| Crystal | Symmetry | Case | Theory | Result |
|---|---|---|---|---|
| KYbP2O7 | P21/c | - | r²SCAN | ratio of bulk to shear moduli (K/G) 1.50; longitudinal speed of sound 4.31 km/s; S-wave velocity VS 2.56 km/s; vm 2.83 km/s; Debye temperature 340 K; minimum lattice thermal conductivity κ_min 0.85 W/(m K) |
| Y4BTe3 | Cmmm | - | r2SCAN+rVV10 | computed energy gap 0.0 eV |
| BaCuFeF7 | C2 | - | r2SCAN+U | net magnetic moment μ 0.0 μ_B/atom |
| Ag2CuY | Cmcm | - | r²SCAN | single-crystal elastic constant C11 123 GPa; single-crystal elastic constant C12 73.9 GPa; single-crystal elastic constant C13 83.5 GPa; single-crystal elastic constant C22 145 GPa; single-crystal elastic constant C23 62.2 GPa; single-crystal elastic constant C33 139 GPa |
| filled skutterudite Ru4PrAs12 | - | - | r²SCAN | interband ε2 at 3 eV 22; interband ε2 at 5 eV 14 |
| CuLa2LiO2Te2 | P-4m2 | - | r²SCAN | shortest La–O distance 2.41 Å; shortest Cu–Te distance 2.67 Å; shortest Li–Te distance 2.67 Å |
| Os2U | P6_3/mmc | - | r²SCAN | mean ε2 over 800–2500 nm (interband only, no Drude term) 70 |
| GaAuU | P6_3/mmc | - | r²SCAN | intensity reflection coefficient at 450 nm 58 %; intensity reflection coefficient at 550 nm 59 %; intensity reflection coefficient at 633 nm 59 %; intensity reflection coefficient at 650 nm 59 % |
| In7SnBi5 | Cm | - | r2SCAN+rVV10 | electric field gradient Vzz at Sn -1.71 ×10²¹ V/m²; electric field gradient asymmetry η at the tin nucleus 0.50 |
| MoTi3C4 | I4/mmm | - | r²SCAN | interband ε2 at 0.5 eV 43; interband ε2 at 0.75 eV 27; interband ε2 at 1 eV 28; interband ε2 at 1.25 eV 13; interband ε2 at 1.5 eV 11; interband ε2 at 2 eV 12 |
| Li2BaSrH6 | Fm-3m | - | HSE06 | computed smallest direct gap 3.06 eV; computed Eg (with SOC) 3.06 eV |
| PaCaLiF8 | I-4 | - | r2SCAN shifted to the HSE06 gap + spin-orbit coupling | long-wavelength index of refraction 1.53; ion-clamped dielectric constant 2.35; n at 589 nm 1.54; long-wavelength birefringence 0.033; birefringence at a wavelength of 589 nm 0.035; Vd 58 |
| Pt3CaB | P4mm | - | r²SCAN | ΔEf -0.8 eV per atom |
| AlHf4As | I422 | - | r²SCAN | single-crystal elastic constant C11 228 GPa; single-crystal elastic constant C12 89.6 GPa; single-crystal elastic constant C13 78.9 GPa; single-crystal elastic constant C33 262 GPa; single-crystal elastic constant C44 105 GPa; single-crystal elastic constant C66 84.1 GPa |
| CrAu2FeS4 | P-3m1 | - | r²SCAN | electron effective mass 1.50 mₑ |
| CuGdO3 | Pnma | - | r²SCAN | B0 132 GPa |
| NaRbCsSb | P-3m1 | - | r2SCAN+rVV10 | volume 42 A^3/atom |
| Pt2SeS | P-4m2 | - | r²SCAN | volume 20 A^3/atom |
| Ra2CeS4 | Pbam | - | r2SCAN+rVV10 | Ce 5d electron count per atom (filled states) 2.1; Ce 4f electron count per atom (filled states) 1.0; centroid of the occupied Ce 4f PDOS (E_VBM = 0) -0.42 eV; S 3p electron count per atom (filled states) 5.0; centroid of the occupied S 3p PDOS (E_VBM = 0) -1.02 eV |
| In3ScF6 | Fmmm | - | r2SCAN shifted to the HSE06 gap | n (E ∥ a, λ = 589 nm) 3.29; b-axis refractive index at 589 nm 2.06; refractive index nc at 589 nm 2.15 |
| IrCoV6 | Pm-3 | 193Ir Mössbauer parameters | r²SCAN | Ir isomer shift relative to Ir metal 2.60 mm/s |
| ScMgS2 | R-3m | - | r²SCAN | ΔEf -1.8 eV per atom |
| CuIn5Se8 | C2 | - | r2SCAN+rVV10 shifted to the HSE06 gap | long-wavelength index of refraction 2.75; ion-clamped dielectric constant 7.56; n at 589 nm 3.06; long-wavelength birefringence 0.071; birefringence at a wavelength of 589 nm 0.109; direct-transition absorption onset at α = 1 × 10⁴ cm⁻¹ 1.13 eV |
| FeMn4C2 | C2 | - | r²SCAN | ρλ along the worst axis 33.4 ×10⁻¹⁶ Ω m²; transport spin polarization Pt -1 % |